DFT results

a-W–Ni–P (50 at.% W, 38 at.% Ni and 12 at.% P) was studied in r2SCAN (remark: a learned potential made the glass), where its mass density (ρ) equals 14.52 g/cm³, its CN_avg equals 12.2, its average bond distance equals 2.670 Å and its formation energy equals 0.0660 eV per atom.

melt-quenched amorphous AlYSiOx (Al:Y:Si = 40.5:30:29.5) was studied in HSE06 (remark: a learned potential made the glass), where its calculated Eg (with band tails) equals 5.44 eV.

Within a learned potential, melt-quenched amorphous Ge–S (16 at.% Ge and 84 at.% S) is found to have a mass density (ρ) of 2.236 g/cm³, a number density n of 34.92 atoms/nm³ and a ⟨CN⟩ of 2.322.

amorphous Al50Si50 oxynitride with 7% N was studied in r²SCAN+rVV10 (remark: a learned potential made the glass), where its mass density (ρ) equals 2.736 g/cm³, its modulus of elasticity in tension equals 114 GPa, its mean cation coordination number equals 4.19, its average bond distance equals 1.726 Å and its formation energy equals -2.90 eV per atom.

melt-quenched amorphous P–Se (14 at.% P and 86 at.% Se) was studied in r²SCAN with HSE06's shift (remark: a learned potential made the glass), where its real part of the refractive index at 1550 nm equals 2.770.

melt-quenched amorphous SiC (atomic ratio Si:C = 11:89, density 3.115 g/cm³) was studied in r²SCAN+rVV10 (remark: a learned potential made the glass), where its modulus of elasticity in tension equals 544 GPa, its CN_avg equals 3.80, its average bond distance equals 1.627 Å, its formation energy equals 0.592 eV per atom and its P equals 6.1 GPa.

Within r²SCAN+rVV10, melt-quenched amorphous HfAlYOx (Hf:Al:Y = 54:36:10) (remark: a learned potential made the glass) is found to have a mass density (ρ) of 7.230 g/cm³, a modulus of elasticity in tension of 153 GPa, a mean cation coordination number of 5.81, an average bond distance of 2.048 Å and a formation energy of -3.58 eV per atom.

Within r²SCAN+rVV10, melt-quenched amorphous Sn–Ge–As–Te (15 at.% Sn, 20 at.% Ge, 30 at.% As and 35 at.% Te) (remark: a learned potential made the glass) is found to have a mass density (ρ) of 5.526 g/cm³, a modulus of elasticity in tension of 29.5 GPa, a CN_avg of 3.00, an average bond distance of 2.685 Å and a formation energy of 0.0175 eV per atom.